Simulation summary

MS2 run on TaV2 Laves phase (space group Fd-3m, #227) finished: spin moment at the Ta site = 0.00 μ_B, spin moment at the V site = 0.00 μ_B